1. hcp Al in P63/mmc, (11-20) surface, 11.4 Å film: DFT (PBEsol) density of states within about 0.2 eV of the Fermi level 0.451 states/eV per atom
2. ordered Hf$_{0.5}$Ti$_{0.5}$Si in P2$_{1}$/m, (110) slab, 12.0 Å thick: DFT (PBE) density of states within about 0.2 eV of the Fermi level 0.645 states/eV per atom